Calculations on Pb substituting for Sc (site 2 of 3) in Sc5GaN6 in C2/m (1 in 15) with r2SCAN yield a lattice parameter a of 5.506 angstrom, a lattice parameter b of 9.529 angstrom, a unit-cell edge length c of 5.502 angstrom, an average of the 6 shortest interatomic distances from the doping site of 2.328 angstrom and a relative variation of the volume per atom of 1.556 %.